DFT results

| formula | space group | system | method | remark | result | experimental value |
|---|---|---|---|---|---|---|
| BaMgZn2 | R-3m | - | vdW-DF-C09 | doubtful: it includes the strain energy of another functional's geometry | ΔEf -0.10 eV per atom | - |
| VWZr2C4 | - | thin (11-20)-oriented layer, film thickness ~8 Å | HSE12s | - | theoretical E_gap 0.00 eV | - |
| Ir6FeW | No. 123 | Ag replacing Ir (AgIr) (site 2 of 2), 1 of 24 replaced | HSEsol | - | density of states N(E) averaged over approximately EF ± 0.4 eV 0.381 states/eV per atom; total spin magnetic moment of the cell 0.000 μ_B; maximum atom-resolved spin moment 3.730 μ_B | - |
| Sn2Al2GaRhSc3 | No. 38 | - | SevenNet-0 (machine-learned potential) | - | Debye temperature derived from elastic moduli 211.7 K | - |
| V7Pd | I4/mmm | neutral V vacancy (next to 2 Pd and 12 V), 32-atom cell, V-rich | r²SCAN | - | E_form 2.92 eV | - |
| ZnTe | P6422 | (11-20) surface, 9.2 Å film | r²SCAN | - | surface energy 0.40 J/m2 | ZnTe (F-43m): surface energy 0.56 J/m² ((110) face, fracture energy, fracture experiments) |
| Mg2Zn3Se3Te2 | Cm | neutral Zn vacancy (site 3 of 3), 30-atom cell | HSE | doubtful | total spin magnetic moment of the cell 0.000 μ_B | - |
| In2Ga6As7Sb | No. 8 | - | PET-OMAD-S (machine-learned potential) | - | Voigt–Reuss–Hill shear modulus 30.87 GPa; Young's modulus (Voigt–Reuss–Hill average) 78.52 GPa; highest Gamma-point phonon wavenumber of the calculated cell 247.9 cm-1; Poisson's ratio (Voigt–Reuss–Hill average) 0.272; Vickers hardness (empirical model) 4.662 GPa; aggregate compressional wave velocity VP 4.257 km s⁻¹ | - |
| WCr8 | I4/mmm | - | GGA-PBEsol | - | ΔEf 0.04 eV per atom | - |
| CoK2S2 | No. 72 | Sr replacing K (SrK), 1 of 12 replaced | GGA-PBEsol | not the ground state | density of states N(E) averaged over approximately EF ± 0.4 eV 0.576 states/eV per atom; spin polarization ratio near the Fermi energy -76.20 %; total spin magnetic moment of the cell 17 μ_B; maximum atom-resolved spin moment 2.155 μ_B | - |
| Ir3Zr5 | No. 193 | - | BEEF-vdW | - | density of states N(E) averaged over approximately EF ± 0.4 eV 0.887 states/eV per atom | - |
| Al3Y5C4 | No. 127 | B replacing C (BC) (next to 2 Al), 12.5% B-doped | GGA-PBEsol | - | density of states N(E) averaged over approximately EF ± 0.4 eV 0.381 states/eV per atom | - |